First-principles data

## hydroxylated α-cristobalite SiO2(101) (single silanols, 4.9 OH/nm²), band of the umbrella of CH3 bonded to O (mixed with the antisymmetric deformation of CH3 bonded to O; 3 modes per cell) at the reacting site after the step O-H* + Si(nPr)(OMe)3 → O-Si(nPr)(OMe)2* + MeOH, 1.6 nm² cell
GGA-PBEsol results
remark: not checked against measurements; the product may have lower forms
absolute IR intensity A per cell (E-field perpendicular to the surface): 2.2 km/mol

## Si(111) covered with hydrogen except at the reacting site, band of the bend of SiH bonded to three Si (4 modes per cell) beside the reacting site before the step SiHCl3(g) → SiHCl2* + Cl* (at two neighbouring top atoms (bare Si and bare Si)), 1.2 nm² cell
GGA-PBEsol results
remark: not checked against measurements
absolute IR intensity A per cell (E-field perpendicular to the surface): 0.0 km/mol